First-principles data

monoclinic KNiAl₂(PO₄)₃·2H₂O [#15] by r2SCAN+U -> root-mean-square displacement of phosphorus atoms along a at 298 K 0.068 Å, b-axis RMS displacement of P at 298 K 0.073 Å, √⟨u_c²⟩ of P at 298 K 0.068 Å, root-mean-square displacement of oxygen atoms along a at 298 K 0.099 Å, b-axis RMS displacement of O at 298 K 0.094 Å, √⟨u_c²⟩ of O at 298 K 0.100 Å
rhombohedral InS [#160], at 300 K by r2SCAN+rVV10 -> 100 × F_cubic/F_harmonic at classical thermal displacements 19, percent of heat-carrying phonon scattering due to four-phonon processes 14, 100 × κC/(κP + κC) 0.00